Computed values

| Compound | Space group | Theory | Result |
|---|---|---|---|
| Au6Pt2Mn | C2/m, no. 12 | DFT-r2SCAN | Mn 3d electron count per atom (filled states) 5.4; EF-referenced center of mass of the occupied Mn 3d partial DOS -3.30 eV; Pt 5d electron count per atom (filled states) 9.2; EF-referenced center of mass of the occupied Pt 5d partial DOS -2.69 eV; Au 5d electron count per atom (filled states) 9.7; EF-referenced center of mass of the occupied Au 5d partial DOS -4.44 eV |
| Na2Pa2ZrSe6 | C2/m | r2SCAN+rVV10 | Pa 6d electron count per atom (filled states) 2.6; Pa 5f electron count per atom (filled states) 1.8; EF-referenced center of mass of the occupied Pa 5f partial DOS -1.29 eV; Zr 4d electron count per atom (filled states) 2.8; EF-referenced center of mass of the occupied Zr 4d partial DOS -2.92 eV; Se 4p electron count per atom (filled states) 4.5 |
| K3Cr3TiO8 | R-3m | r2SCAN+U | O 2p electron count per atom (filled states) 5.0; occupied O 2p band center relative to the valence band maximum -3.14 eV |
| RbLaSiSe4 | P21 | r2SCAN+rVV10 | Rb 4p electron count per atom (filled states) 6.0; occupied Rb 4p band center relative to the valence band maximum -10.35 eV; La 5d electron count per atom (filled states) 1.7; La 4f electron count per atom (filled states) 0.2; occupied La 4f band center relative to the valence band maximum -1.04 eV; Si 3p electron count per atom (filled states) 2.3 |
| Ir2MgY2 | C2/c, no. 15 | DFT-r2SCAN | Y 4d electron count per atom (filled states) 2.1; EF-referenced center of mass of the occupied Y 4d partial DOS -2.52 eV; Ir 5d electron count per atom (filled states) 8.2; EF-referenced center of mass of the occupied Ir 5d partial DOS -2.63 eV |
| Al2GaTe3 | C2/m, no. 12 | r2SCAN+rVV10 | Te 5p electron count per atom (filled states) 4.3; occupied Te 5p band center relative to the valence band maximum -2.68 eV |
| Sr2Ga2F10·H2O | Cmce | DFT-r2SCAN | H 1s electron count per atom (filled states) 0.4; occupied H 1s band center relative to the valence band maximum -5.89 eV; F 2p electron count per atom (filled states) 5.7; occupied F 2p band center relative to the valence band maximum -1.57 eV |
| Nb3TeI6Br | P3m1, no. 156 | r2SCAN+rVV10 | I 5p electron count per atom (filled states) 5.1; occupied I 5p band center relative to the valence band maximum -2.98 eV; Br 4p electron count per atom (filled states) 5.4; occupied Br 4p band center relative to the valence band maximum -3.38 eV |